First-principles data

Q: What does r²SCAN give for a free-standing [111] NW (diameter 0.56 nm) of silver (#225) (10-atom repeat unit) (remark: partly reconstructed from the ideal cut)?
A: The mean relative bond-length change Δd/d_0 on relaxing the ideal bulk-truncated structure is -1.6 % and the greatest width of the nanowire between atomic centres is 4.5 angstrom.

Q: What does rev-vdW-DF2 give for the reaction Al(CH3CH(CH2)CH3)Cl2* → AlCl2* + CH3CH(CH2)CH3* on Al-terminated RuAl(100) (remark: this method puts whole depositions too far uphill)?
A: The ΔE of reaction with adsorbates at infinite separation is 0.69 eV.